Crystal  Theory  Result
gas-phase oxidative-addition pathway from RhH(CO)3 + N2H4 to RhH(NH2)2(CO)3  ωB97X-D3(BJ)  r(N···N) in the product, broken bond 2.80 angstrom; bond order (Mayer) of the cleaved nitrogen–nitrogen bond in the reaction product 0.00; product Rh-N bond length (bond formed by the reaction) 2.05 angstrom; Hirshfeld atomic charge q(Rh) in the product 0.36 e
gas-phase oxidative-addition pathway from MoI4 + N2H4 to Mo(NH2)2I4  ωB97X-D3(BJ)  r(N···N) in the product, broken bond 2.85 angstrom; bond order (Mayer) of the cleaved nitrogen–nitrogen bond in the reaction product 0.00; product Mo-N bond length, shorter new bond 1.89 angstrom; Mayer bond order, Mo–N (shorter new bond, product) 1.44; d(Mo-N), longer new bond, product 1.90 angstrom; Mayer bond order between Mo and N for the longer new bond in the product 1.41